DFT results

r2SCAN+rVV10//rev-vdW-DF2 gives H$_{2}$* → 2 H* on N(CH$_{3}$)$_{2}$-precovered Mo(110) (4.5 N(CH$_{3}$)$_{2}$/nm²) (supercell area of 1.12 nm²) (remark: not checked against measurements; it may split as it lands) a reaction energy with each species adsorbed separately of -1.62 eV.
rev-vdW-DF2//r2SCAN+rVV10 predicts that the reaction [C5H4N]* + HfI4 → I* + [C5H4N]HfI3* at a full inhibitor layer of pyridine (bound by pyridine → C5H4N* + ½ H2; 4.7 per nm²) on clean Cu(111) (surface cell area 1.48 nm²) (remark: not checked against measurements; a surface atom is drawn up, over an unknown barrier) has a reaction energy with the products still adsorbed, referenced to the separated reactants of 0.96 eV.
r2SCAN+rVV10//rev-vdW-DF2 gives the bond scission of adsorbed CHCHCHCHCHO that gives CHCHCHCCHO* and H* on iridium (111) (remark: not checked against measurements) a reaction energy with each species adsorbed separately of -0.26 eV.
HSE06-D3(BJ)//r2SCAN+rVV10 gives the reaction SiH2Cl* → SiH2* + Cl* (decomposition of an adsorbed fragment; the group's Cl moves to a surface Si atom that is two bonds from its site, and its Si atom bonds to a surface Si atom that is two bonds from its site) at the two atoms of one dimer (Si-SiH2Cl and Si-Cl) on Si(001)-2×1 surface with a single subsurface C atom beneath the reactive site, otherwise clean (2.36 nm² supercell) (remark: not checked against measurements; a state with two lone dangling bonds may have a lower, spin-polarized form; other bonds change too) a reaction energy ΔE of 0.14 eV.
HSE06-D3(BJ)//r2SCAN+rVV10 gives the reaction SnH3* → SnH* + H2(g) (elimination from an adsorbed fragment; the group's H leaves with one of its own H atoms) at the two atoms of one dimer (Si-SnH3 and Si-H) on otherwise hydrogen-covered silicon (001)-(2×1) surface (2.36 nm² supercell) (remark: not checked against measurements; the surface rearranged as it relaxed) a net reaction energy to the desorbed, separated products of 0.70 eV, a ΔE$_{rxn}$ (adsorbed products, before desorption) of 0.60 eV and an energy needed to release the adsorbed product into the gas phase of 0.10 eV.
RPBE//rev-vdW-DF2 gives the reaction CCHCH2CCCH2CH2CO* + O* → CCHCHCCCH2CH2CO* + OH* on Ru(0001) (remark: not checked against measurements) a reaction energy with each species adsorbed separately of 0.58 eV.
RPBE//rev-vdW-DF2 gives Mo(NH)Br* → MoNBr* + H* on the Mo/N-terminated β-Mo$_{2}$N(001) surface (remark: this method puts whole depositions too far uphill) a reaction energy with each species adsorbed separately of -0.01 eV.
rev-vdW-DF2 predicts that the reaction RuO2* → RuO* + O* on Al-terminated RuAl(100) precovered with 20.5 O per nm² (supercell area of 1.07 nm²) (remark: this method puts whole depositions too far uphill; the surface itself rearranges; the layer rearranges into a higher form than its reference, and a lower one may exist; an adsorbed state may be short-lived; the layer has a lower arrangement that the search missed; may include a further rebuilding of the surface) has a reaction energy with each species adsorbed separately of -3.75 eV.
RPBE//r2SCAN+rVV10 predicts that the reaction MeSH → CH3S* + H* (by C-H scission, with the H going to the surface's N; MeSH = methanethiol) on TiN (100), bare (surface cell area 1.16 nm²) (remark: not checked against measurements) has a reaction energy with the products still adsorbed, referenced to the separated reactants of 1.19 eV.
optB88-vdW//rev-vdW-DF2 predicts that the reaction CH3CH(CH3)NCH* → CH3C(CH3)NCH* + H* on Ni/Si-terminated NiSi(111) (remark: not checked against measurements) has a reaction energy with each species adsorbed separately of -0.07 eV.
optB88-vdW//rev-vdW-DF2 predicts that HCOOH* dissociation into HCO* and OH* on Rh(111) (remark: not checked against measurements) has a reaction energy with each species adsorbed separately of 0.00 eV.
optB88-vdW//rev-vdW-DF2 predicts that the reaction Ta(NH)Cl5* → Ta(NH)Cl4* + Cl* on N-terminated ε-TaN(10-11) (remark: this method puts whole depositions too far uphill; a bond is so stretched that an adsorbate may be little more than its pieces) has a reaction energy with each species adsorbed separately of -2.40 eV.